At the ωB97M-V//ωB97X-D3(BJ) level, the gas-phase dissociation SeH(SiMe3)⁺ → Se(SiMe3)⁺ + H (remark: not checked against measurements) shows a dissociation energy at 0 K of 3.18 eV.
According to ωB97M-V//ωB97X-D3(BJ), the gas-phase dissociation MoOCl(NMe2)⁺ → MoOCl + NMe2⁺ (remark: not checked against measurements; a ground state's spin is unsure; the ion is taken intact, though it has a lower isomer) has a dissociation energy at 0 K of 4.64 eV.
According to ωB97M-V//ωB97X-D3(BJ), F atom loss from gas-phase RhOF2⁻ to give RhOF⁻ (remark: not checked against measurements) has a dissociation energy at 0 K of 3.75 eV.
At the ωB97M-V//ωB97X-D3(BJ) level, the gas-phase dissociation TiF(NMe2)⁺ → Ti(NMe2) + F⁺ (remark: not checked against measurements; a ground state's spin is unsure) shows a dissociation energy at 0 K of 17.44 eV.
According to ωB97M-V//ωB97X-D3(BJ), the gas-phase dissociation SiH3(SiMe3)⁺ → SiH3 + SiMe3⁺ (remark: not checked against measurements) has a dissociation energy at 0 K of 0.88 eV.
According to ωB97M-V//ωB97X-D3(BJ), the gas-phase dissociation InMe(OiPr)⁻ → In(OiPr)⁻ + CH3 (remark: not checked against measurements) has a dissociation energy at 0 K of 2.28 eV.
According to ωB97M-V//ωB97X-D3(BJ), the gas-phase dissociation MnMe(CO)3⁺ → Mn(CO)3 + CH3⁺ (remark: not checked against measurements; far from the other functionals; a ground state's spin is unsure) has a dissociation energy at 0 K of 5.49 eV.
According to ωB97M-V//ωB97X-D3(BJ), the gas-phase dissociation Ru(MeCp)(NH2)⁺ → Ru(NH2) + MeCp⁺ (remark: not checked against measurements; a ground state's spin is unsure) has a dissociation energy at 0 K of 5.56 eV.
At the ωB97M-V//ωB97X-D3(BJ) level, the gas-phase dissociation SiEt3Cl⁺ → SiEt3 + Cl⁺ (remark: not checked against measurements) shows a dissociation energy at 0 K of 9.10 eV.
At the ωB97M-V//ωB97X-D3(BJ) level, the gas-phase dissociation HfCl4⁻ → HfCl3⁻ + Cl (remark: not checked against measurements) shows a dissociation energy at 0 K of 5.06 eV.
At the ωB97M-V//ωB97X-D3(BJ) level, In(CF3)2⁺ → In(CF3)⁺ + CF3 (gas phase) (remark: not checked against measurements) shows a dissociation energy at 0 K of 1.39 eV.
According to ωB97M-V//ωB97X-D3(BJ), the reaction ZrF2Cl2⁺(g) → ZrF2Cl⁺(g) + Cl(g) (remark: not checked against measurements) has a dissociation energy at 0 K of 1.51 eV.